First-principles data

VNa₃K₃Cl₈ (space group R-3m) | r2SCAN+U+rVV10 | calculated band gap 3.26 eV